{"formula": "amorphous InGaZnO4 with a low mass density of 4.75 g cm⁻³", "case": "In atom (neighbours O at 2.10, 2.12, 2.16, 2.18 and 2.26 Å; nearest metal Zn at 2.88 Å; 2.52 Å from the defect) at an O vacancy (charge +1; the missing O was bonded to 3 In; nearest metals In at 2.1 Å, In at 2.3 Å, In at 2.5 Å, Ga at 3.2 Å and Zn at 3.6 Å)", "xc": "LAK on r²SCAN geometries", "remark": "a learned potential made the glass; it may ionize in a larger cell; this form is never the stable one in HSE06", "s-orbital spin population in the atom's PAW sphere [electrons]": 0.021, "p-electron spin moment of the atom within its PAW sphere [electrons]": 0.004, "d-orbital spin population in the atom's PAW sphere [electrons]": 0.002}